According to r2SCAN meta-GGA, BaAuGe in P2₁3 has a density of 8.09 g/cc, a signed distance to the hull of all other phases (positive above) of 32 meV atom⁻¹, a cohesion energy of 3.84 eV atom⁻¹ and a DOS(E_F) of 0.29 per eV per atom.
According to r2SCAN meta-GGA, PrTmCo2O6 in R3 has a density of 8.32 g/cc and a signed distance to the hull of all other phases (positive above) of 53 meV atom⁻¹.
At the r2SCAN+rVV10 level, RbAuH2 in I4/mcm shows a density of 6.33 g/cc and a signed distance to the hull of all other phases (positive above) of -123 meV atom⁻¹.
At the r2SCAN meta-GGA level, Li₂PtAg₂ in R3̄m shows a density of 9.22 g/cc, a signed distance to the hull of all other phases (positive above) of 49 meV atom⁻¹, a cohesion energy of 3.21 eV atom⁻¹ and a DOS(E_F) of 0.29 per eV per atom.
According to DFT (PBEsol), BaMg₂In₂ in I4/mmm has a density of 4.77 g/cc and a DOS(E_F) of 0.47 per eV per atom.
At the r2SCAN meta-GGA level, Y₂Zr₃O₉ in P1̄ shows a density of 5.66 g/cc, a signed distance to the hull of all other phases (positive above) of 7 meV atom⁻¹ and a cohesion energy of 7.45 eV atom⁻¹.
At the r2SCAN meta-GGA level, Sc₃B₂NS in R3m shows a density of 3.86 g/cc, a signed distance to the hull of all other phases (positive above) of 60 meV atom⁻¹, a cohesion energy of 6.16 eV atom⁻¹ and a DOS(E_F) of 0.26 per eV per atom.
According to r2SCAN meta-GGA, LaRhIn₅ in P4/mmm has a density of 8.01 g/cc, a cohesion energy of 3.63 eV atom⁻¹ and a DOS(E_F) of 0.33 per eV per atom.
At the r2SCAN+D4 level, LuSCl in Pbcn shows a density of 4.54 g/cc.
At the r2SCAN+rVV10 level, pyrite-type magnesium ditelluride shows a density of 5.31 g/cc, a signed distance to the hull of all other phases (positive above) of -29 meV atom⁻¹ and a cohesion energy of 2.99 eV atom⁻¹.
At the r2SCAN meta-GGA level, α-zinc chloride shows a density of 2.92 g/cc, a signed distance to the hull of all other phases (positive above) of -747 meV atom⁻¹ and a cohesion energy of 2.74 eV atom⁻¹. Measurements on it find a density of 2.91 g/cm³ (α). Measurements on ZnCl2 (phase not stated) find a cohesive energy of 789.14 kJ/mol, or 2.7263 eV per atom (atomisation enthalpy at 298 K).
At the r2SCAN meta-GGA level, Na₂CuAlSb₂ in P4̄m2 shows a density of 4.50 g/cc, a signed distance to the hull of all other phases (positive above) of 45 meV atom⁻¹, a cohesion energy of 2.82 eV atom⁻¹ and a DOS(E_F) of 0.02 per eV per atom.
According to r2SCAN meta-GGA, LiLuMgN₂ in P3m1 has a density of 6.83 g/cc, a signed distance to the hull of all other phases (positive above) of 28 meV atom⁻¹ and a cohesion energy of 4.71 eV atom⁻¹.
At the r2SCAN+D4 level, NbS₂BrCl in Cm shows a density of 4.02 g/cc.
According to r2SCAN meta-GGA, Hf₃F₁₁ in C2 has a density of 6.96 g/cc, a signed distance to the hull of all other phases (positive above) of 98 meV atom⁻¹ and a cohesion energy of 5.96 eV atom⁻¹.
At the r2SCAN meta-GGA level, K₂NaLi(SO₄)₂ in P3 shows a density of 2.76 g/cc, a signed distance to the hull of all other phases (positive above) of 33 meV atom⁻¹ and a cohesion energy of 4.36 eV atom⁻¹.
According to r2SCAN+rVV10, LiLa₂HO₃ in Immm has a density of 6.45 g/cc, a signed distance to the hull of all other phases (positive above) of -34 meV atom⁻¹ and a cohesion energy of 5.84 eV atom⁻¹. Experimentally, it has a density of 6.4 g/cm³ (orthorhombic, approximate value).
At the r2SCAN+rVV10 level, HgScAsI₂ in P3m1 shows a density of 5.90 g/cc, a signed distance to the hull of all other phases (positive above) of 180 meV atom⁻¹ and a cohesion energy of 2.99 eV atom⁻¹.
According to r2SCAN meta-GGA, Sc₂Zr₂MoTc₇ in Pmmm has a density of 8.95 g/cc, a signed distance to the hull of all other phases (positive above) of 106 meV atom⁻¹, a cohesion energy of 5.96 eV atom⁻¹ and a DOS(E_F) of 0.77 per eV per atom.
According to r2SCAN meta-GGA, Pd₃Be₂ in I4/mmm has a density of 9.44 g/cc, a signed distance to the hull of all other phases (positive above) of -7 meV atom⁻¹, a cohesion energy of 4.53 eV atom⁻¹ and a DOS(E_F) of 0.25 per eV per atom.
According to r2SCAN meta-GGA, Cu₂BeCl₄ in I4̄2m has a density of 3.29 g/cc and a signed distance to the hull of all other phases (positive above) of 24 meV atom⁻¹.
According to r2SCAN+rVV10, LuTe₂ in P4/nmm has a density of 8.56 g/cc, a signed distance to the hull of all other phases (positive above) of 111 meV atom⁻¹, a cohesion energy of 4.38 eV atom⁻¹ and a DOS(E_F) of 0.15 per eV per atom.
According to r2SCAN+rVV10, Li₂TiCl₆ in P3̄1m has a density of 2.41 g/cc and a cohesion energy of 3.78 eV atom⁻¹.
At the r2SCAN meta-GGA level, sodium amide (NaNH₂) in C2/c shows a density of 1.77 g/cc, a signed distance to the hull of all other phases (positive above) of 11 meV atom⁻¹ and a cohesion energy of 3.04 eV atom⁻¹. In the lab, NaNH2 (Fddd) shows a density of 1.39 g/cm³ (298 K).
According to r2SCAN+rVV10, magnesium hydride (MgH₂) in Pbcn has a density of 1.47 g/cc, a signed distance to the hull of all other phases (positive above) of 22 meV atom⁻¹ and a cohesion energy of 2.42 eV atom⁻¹. Experiment gives MgH2 (P42/mnm) a cohesive energy of 658.3 kJ/mol (298 K). Experiment gives MgH2 (tetragonal, P42/mnm) a density of 1.45 g/cm³ (298 K).
At the r2SCAN meta-GGA level, Li2BeSiO4 in I-42m shows a density of 2.78 g/cc, a signed distance to the hull of all other phases (positive above) of 83 meV atom⁻¹ and a cohesion energy of 5.62 eV atom⁻¹. As measured, Li2BeSiO4 (liberite, Pc) has a density of 2.688 g/cm³.
According to r2SCAN+rVV10, Sr2BrCl3 in Pn-3m has a density of 3.41 g/cc, a signed distance to the hull of all other phases (positive above) of 45 meV atom⁻¹ and a cohesion energy of 4.33 eV atom⁻¹.
At the r2SCAN meta-GGA level, kotoite-type cadmium orthoborate shows a density of 5.83 g/cc, a signed distance to the hull of all other phases (positive above) of -11 meV atom⁻¹ and a cohesion energy of 4.89 eV atom⁻¹.
According to r2SCAN meta-GGA, RbAlTiO₄ in Cm has a density of 2.90 g/cc, a signed distance to the hull of all other phases (positive above) of 7 meV atom⁻¹ and a cohesion energy of 5.96 eV atom⁻¹.
At the r2SCAN meta-GGA level, VMnGe in F4̄3m shows a density of 6.08 g/cc, a signed distance to the hull of all other phases (positive above) of 250 meV atom⁻¹, a cohesion energy of 3.98 eV atom⁻¹ and a DOS(E_F) of 0.57 per eV per atom.
According to r2SCAN meta-GGA, Cd₂Ti₃O₈ in C2/m has a density of 5.27 g/cc, a signed distance to the hull of all other phases (positive above) of 12 meV atom⁻¹ and a cohesion energy of 5.71 eV atom⁻¹.
According to r2SCAN+D4, Y₂GeTe₇ in Pm has a density of 6.14 g/cc, a signed distance to the hull of all other phases (positive above) of 79 meV atom⁻¹ and a DOS(E_F) of 0.26 per eV per atom.